DFT results

| crystal | space group | system | functional | result |
|---|---|---|---|---|
| CoNiAl2(110) | P4/mmm, no. 123 | film thickness 6.1 Å | WC | DOS within ~0.2 eV of E_F 0.643 states/eV per atom; highest spin magnetic moment among all atomic sites 0.002 μB |
| TaNbAsP | Imm2 | (010) surface, 5.1 Å film | DFT (PBEsol) | DOS within ~0.2 eV of E_F 0.952 states/eV per atom |
| cubic zirconium nitride(001) | - | film thickness 20.5 Å | optB88-vdW | DOS within ~0.2 eV of E_F 0.346 states/eV per atom |
| PdNiGeSi(100) | Pmn21, no. 31 | film thickness 5.0 Å | DFT (PBE) | DOS within ~0.2 eV of E_F 0.395 states/eV per atom |